r²SCAN with semicore states predicts that an O atom (bonded to 2 In, 1 Ga and 1 Zn at 1.86 to 2.30 Å) in amorphous InGaZnO4 (cooled at 270 K/ps) (defect-free, quenched sample 1) (remark: such values missed their lab check; a learned potential made the glass) has a C_Q(¹⁷O) of -2.10 MHz.